Simulation summary

Within r2SCAN+rVV10, Ba3AsOCl [P21/m] is found to have a magnitude of the O quadrupole coupling constant of 1.06 MHz, a highest nuclear quadrupole resonance frequency of oxygen of 0.287 MHz, an electric field gradient Vzz at Cl of -1.67 ×10²¹ V/m², a (Vxx − Vyy)/Vzz at the Cl site of 0.89, a magnitude of the Cl quadrupole coupling constant of 3.29 MHz and a highest nuclear quadrupole resonance frequency of chlorine of 1.85 MHz. BaGaSb [P3m1] was studied in r2SCAN+rVV10, where its magnitude of the Ga quadrupole coupling constant equals 13.2 MHz, its highest nuclear quadrupole resonance frequency of gallium equals 6.59 MHz, its electric field gradient Vzz at Sb equals -11.1 ×10²¹ V/m², its (Vxx − Vyy)/Vzz at the Sb site equals 0.00, its magnitude of the Sb quadrupole coupling constant equals 146 MHz and its highest nuclear quadrupole resonance frequency of antimony equals 43.7 MHz. ZrTi₂C₂ [R-3m] was studied in r2SCAN, where its magnitude of the Ti quadrupole coupling constant equals 10.5 MHz, its highest nuclear quadrupole resonance frequency of titanium equals 2.24 MHz, its electric field gradient Vzz at C equals 0.40 ×10²¹ V/m² and its (Vxx − Vyy)/Vzz at the C site equals 0.00. Within r2SCAN, LaMg₂AuSn [I4mm] is found to have a magnitude of the Mg quadrupole coupling constant of 4.51 MHz, a highest nuclear quadrupole resonance frequency of magnesium of 1.35 MHz, an electric field gradient Vzz at Sn of 9.74 ×10²¹ V/m² and a (Vxx − Vyy)/Vzz at the Sn site of 0.00. Within r2SCAN, Sr2Zr2Sb2OF2 [I4/mmm] is found to have a magnitude of the Zr quadrupole coupling constant of 55.3 MHz, a highest nuclear quadrupole resonance frequency of zirconium of 16.2 MHz, an electric field gradient Vzz at Sb of -5.48 ×10²¹ V/m², a (Vxx − Vyy)/Vzz at the Sb site of 0.24, a magnitude of the Sb quadrupole coupling constant of 72.0 MHz and a highest nuclear quadrupole resonance frequency of antimony of 21.3 MHz. Within r2SCAN, ScZrCS [P6₃mc] is found to have a magnitude of the Zr quadrupole coupling constant of 0.253 MHz, a highest nuclear quadrupole resonance frequency of zirconium of 0.076 MHz, an electric field gradient Vzz at C of 0.47 ×10²¹ V/m², a (Vxx − Vyy)/Vzz at the C site of 0.00, an electric field gradient Vzz at S of 2.11 ×10²¹ V/m² and a (Vxx − Vyy)/Vzz at the S site of 0.00. Within r2SCAN, La₂Cu₁₅Al₂ [R-3m] is found to have a magnitude of the Al quadrupole coupling constant of 3.31 MHz and a highest nuclear quadrupole resonance frequency of aluminum of 0.994 MHz. Sm₂Pd₂In [P4/mbm] was studied in r2SCAN, where its magnitude of the In quadrupole coupling constant equals 145 MHz and its highest nuclear quadrupole resonance frequency of indium equals 24.2 MHz. Ba₂PdZn₄Ga₃ [P-4m2] was studied in r2SCAN, where its magnitude of the Pd quadrupole coupling constant equals 123 MHz and its highest nuclear quadrupole resonance frequency of palladium equals 36.9 MHz. Within r2SCAN+rVV10, Hf(HPO₃)₂ [P-3m1] is found to have a magnitude of the O quadrupole coupling constant of 5.53 MHz and a highest nuclear quadrupole resonance frequency of oxygen of 1.66 MHz. YPS [P4/nmm] was studied in r2SCAN, where its magnitude of the S quadrupole coupling constant equals 3.08 MHz and its highest nuclear quadrupole resonance frequency of sulfur equals 1.54 MHz. CsEuBr₃ [Pnma] was studied in r2SCAN+rVV10, where its magnitude of the Eu quadrupole coupling constant equals 25.8 MHz and its highest nuclear quadrupole resonance frequency of europium equals 7.01 MHz. Within r2SCAN, Ti₃Co₂Al [P4/mmm] is found to have a magnitude of the Al quadrupole coupling constant of 2.48 MHz and a highest nuclear quadrupole resonance frequency of aluminum of 0.743 MHz. ZrZnIn [C2/m] was studied in r2SCAN, where its magnitude of the Zn quadrupole coupling constant equals 9.76 MHz, its highest nuclear quadrupole resonance frequency of zinc equals 2.68 MHz, its electric field gradient Vzz at In equals 10.7 ×10²¹ V/m², its (Vxx − Vyy)/Vzz at the In site equals 0.64, its magnitude of the In quadrupole coupling constant equals 199 MHz and its highest nuclear quadrupole resonance frequency of indium equals 32.0 MHz. BiAlGeO₅ [C2/c] was studied in r2SCAN, where its magnitude of the Al quadrupole coupling constant equals 13.0 MHz, its highest nuclear quadrupole resonance frequency of aluminum equals 3.81 MHz, its electric field gradient Vzz at Ge equals -4.92 ×10²¹ V/m², its (Vxx − Vyy)/Vzz at the Ge site equals 0.94, its magnitude of the Ge quadrupole coupling constant equals 23.3 MHz and its highest nuclear quadrupole resonance frequency of germanium equals 3.59 MHz. La₂RuCuZn [P2₁/m] was studied in r2SCAN, where its magnitude of the Cu quadrupole coupling constant equals 21.0 MHz, its highest nuclear quadrupole resonance frequency of copper equals 10.7 MHz, its electric field gradient Vzz at Zn equals 4.26 ×10²¹ V/m², its (Vxx − Vyy)/Vzz at the Zn site equals 0.19, its magnitude of the Zn quadrupole coupling constant equals 12.6 MHz and its highest nuclear quadrupole resonance frequency of zinc equals 3.74 MHz. BaScPt₂Zn [I-4m2] was studied in r2SCAN, where its magnitude of the Sc quadrupole coupling constant equals 11.1 MHz, its highest nuclear quadrupole resonance frequency of scandium equals 2.38 MHz, its electric field gradient Vzz at Zn equals 1.44 ×10²¹ V/m², its (Vxx − Vyy)/Vzz at the Zn site equals 0.00, its magnitude of the Zn quadrupole coupling constant equals 4.25 MHz and its highest nuclear quadrupole resonance frequency of zinc equals 1.27 MHz. Within r2SCAN, BaNiRhAs₂ [I-4m2] is found to have a magnitude of the Ni quadrupole coupling constant of 6.42 MHz, a highest nuclear quadrupole resonance frequency of nickel of 3.21 MHz, an electric field gradient Vzz at Rh of 2.10 ×10²¹ V/m², a (Vxx − Vyy)/Vzz at the Rh site of 0.00, an electric field gradient Vzz at As of 1.01 ×10²¹ V/m² and a (Vxx − Vyy)/Vzz at the As site of 0.33. Within r2SCAN, TiAuZn [P-62m] is found to have a magnitude of the Zn quadrupole coupling constant of 9.45 MHz and a highest nuclear quadrupole resonance frequency of zinc of 2.83 MHz. Mg2In3Ga2 [P-1] was studied in r2SCAN, where its magnitude of the Ga quadrupole coupling constant equals 17.2 MHz and its highest nuclear quadrupole resonance frequency of gallium equals 9.68 MHz. Within r2SCAN, LaMgNi2Ge2 [P-3m1] is found to have a magnitude of the Mg quadrupole coupling constant of 5.08 MHz, a highest nuclear quadrupole resonance frequency of magnesium of 1.52 MHz, an electric field gradient Vzz at Ni of 1.68 ×10²¹ V/m², a (Vxx − Vyy)/Vzz at the Ni site of 0.00, a magnitude of the Ni quadrupole coupling constant of 6.57 MHz and a highest nuclear quadrupole resonance frequency of nickel of 3.28 MHz. Within r2SCAN, RbNaHfF₆ [P-31c] is found to have a magnitude of the Na quadrupole coupling constant of 1.05 MHz, a highest nuclear quadrupole resonance frequency of sodium of 0.525 MHz, an electric field gradient Vzz at Hf of 4.74 ×10²¹ V/m², a (Vxx − Vyy)/Vzz at the Hf site of 0.00, a magnitude of the Hf quadrupole coupling constant of 387 MHz and a highest nuclear quadrupole resonance frequency of hafnium of 82.8 MHz. KLiTcBr₆ [P-31c] was studied in r2SCAN+rVV10, where its magnitude of the Li quadrupole coupling constant equals 0.011 MHz, its highest nuclear quadrupole resonance frequency of lithium equals 0.005 MHz, its electric field gradient Vzz at Tc equals -0.081 ×10²¹ V/m², its (Vxx − Vyy)/Vzz at the Tc site equals 0.17, its magnitude of the Tc quadrupole coupling constant equals 0.254 MHz and its highest nuclear quadrupole resonance frequency of technetium equals 0.042 MHz. Within r2SCAN, BaZnZr₂N₄ [Cmcm] is found to have a magnitude of the Zn quadrupole coupling constant of 12.8 MHz, a highest nuclear quadrupole resonance frequency of zinc of 3.42 MHz, an electric field gradient Vzz at Zr of 3.77 ×10²¹ V/m², a (Vxx − Vyy)/Vzz at the Zr site of 0.59, a magnitude of the Zr quadrupole coupling constant of 16.1 MHz and a highest nuclear quadrupole resonance frequency of zirconium of 4.55 MHz.